DFT results

At the r2SCAN level, BaAlSi (space group Pnma) shows a plasma energy of 2.40 eV, a Fermi-surface rms average of v_F of 4.88 ×10⁵ m/s, a resistivity–mean free path product (ρλ) of 44.9 ×10⁻¹⁶ Ω m², a lowest Drude plasma frequency of 1.69 eV, a plasma frequency along the direction where it is highest of 3.05 eV and a resistivity–mean free path product along the best axis of 29.9 ×10⁻¹⁶ Ω m².